formula, space group, system, method, remark, calculated Eg [eV]
Mg2VTaN4, P2/m, on the lattice of Mg2TiTaN4, vdW-DF-cx, -, 0.0
Ir₄YSc, "F4̄3m, cubic", -, mBEEF, -, 0.0
IrTeCl, "P3m1, trigonal", -, r2SCAN0, -, 3.1
In₄N₂PAs, "I4̄, tetragonal", -, DFT-LDA, -, 0.0
Al₅P₂Sb₃, "R3m, rhombohedral", on the lattice of Ga5P2Sb3, r2SCAN meta-GGA, -, 0.8
Mg3CdTe3S, R3m, -, N12-SX, -, 2.6
Hg₂Mg₂Se₃Te, "P3m1, trigonal", "+2% biaxial strain in the (0001) plane, other dimensions held", HSEsol, -, 0.7
ZnMg₅S₂Te₄, "P3m1, trigonal", -1.2% biaxial strain in the (0001) plane, TASK, -, 3.5
Al₃PtWTi, "Amm2, orthorhombic", -2% uniaxial strain along [010], HISS, -, 0.0
RuFrCl₂F₄, "P1̄, triclinic", -, HSE12, not the ground state, 3.0
SnCuY₃S₇, "P6₃, hexagonal", +3% biaxial strain in the (0001) plane, r2SCAN meta-GGA, -, 2.1
GaIn₄As₄Sb, "R3m, rhombohedral", -, HSE12, -, 0.6